DFT results

| Formula | Space group | Theory | Remark | Excess enthalpy over a mechanical mixture of P4/mmm Sr<sub>5</sub>Bi<sub>2</sub>O<sub>2</sub> and P4/mmm Ca<sub>5</sub>Bi<sub>2</sub>O<sub>2</sub> [meV atom⁻¹] |
|---|---|---|---|---|
| Bi<sub>2</sub>CaSr<sub>4</sub>O<sub>2</sub> | P4/mmm | HSE | doubtful: it includes the strain energy of another functional's geometry | -13.76 |